YScCu2 in P4/mmm, tetragonal; DFT-r2SCAN; plasma frequency 4.79 eV; root-mean-square Fermi velocity 5.22 ×10⁵ m/s; λ × ρ0 11.6 ×10⁻¹⁶ Ω m²; minimum plasma frequency 3.99 eV; largest principal plasma frequency 5.14 eV; figure of merit ρλ along the optimal transport axis 10.4 ×10⁻¹⁶ Ω m²
RaCo2(PO4)2 in R-3, rhombohedral; r2SCAN+U; magnetic moment 0.46 μB per atom
Tl2HfF6 in P-3m1, trigonal; DFT-HSE06; calculated Eg^dir 6.25 eV; calculated band gap with SOC 5.80 eV; calculated minimum vertical band gap in the presence of SOC 5.99 eV
Cs3Ag2CdBr9 in P-3m1, trigonal; r2SCAN+rVV10; width of the photon-energy range with hyperbolic dispersion 0.00 eV; mean interband ε″ (800–2500 nm) 6.3